Simulation summary

At the HSE06 level, the Pt_V defect in B-divanadium pentoxide (C2/c, no. 15) (x_Pt = 25%) shows a calculated HOMO-LUMO gap of 1.092 eV, a total spin magnetic moment of the cell of 1 μ_B and a maximum atom-resolved spin moment of 0.556 μ_B.

According to r2SCAN, a neutral Al-on-Sb antisite in Ga3AlAs2Sb2 (C2) (48-atom cell) has a calculated HOMO-LUMO gap of 0.000 eV.

At the OFR2 level, the V_Ga[0] defect (next to 4 Sb) in In2Ga3As3Sb2 (I-4m2, no. 119) (cell size N_atoms = 30) shows a calculated HOMO-LUMO gap of 0.000 eV.

At the r2SCAN level, the V_In[0] defect (next to 1 In, 2 S and 1 Se) in In3GaSeS3 (Pm, no. 6) (cell size N_atoms = 32) shows a calculated HOMO-LUMO gap of 0.482 eV.

According to HSE06, Sr2MgZnBi4 (C2, no. 5) has a calculated HOMO-LUMO gap of 0.124 eV.

At the DD-r2SCANH level, a neutral H interstitial in SrSbAsO6 (P312) (27-atom cell) shows a calculated HOMO-LUMO gap of 3.069 eV, a total spin magnetic moment of the cell of 1 μ_B and a maximum atom-resolved spin moment of 0.199 μ_B.

At the DD-PBE0 level, CuGaSi2O6 (R3, no. 146) shows a calculated HOMO-LUMO gap of 3.266 eV.

According to r2SCAN, the Bi_Te defect (site 2 of 3) in Cd4SeTe3 (Pc, no. 7) (1 of 12 replaced) has a calculated HOMO-LUMO gap of 0.000 eV.